First-principles data

[LAK on r²SCAN geometries] InGaZnO4 in the amorphous state, H atom (neighbours Ga at 1.67 Å (which has 4 O), In at 2.03 Å (5 O); nearest O at 2.49 and 2.50 Å) at an O vacancy holding two H (charge 0; as two H on metals; the missing O was bonded to 2 In, 1 Ga and 1 Zn; nearest metals Ga at 2.1 Å, In at 2.2 Å, Zn at 2.3 Å, In at 2.5 Å and Zn at 3.2 Å) (remark: such values missed their lab check, which had only other elements; a learned potential made the glass): quadrupole coupling C_Q of ²H = 0.051 MHz, field-gradient asymmetry η = 0.60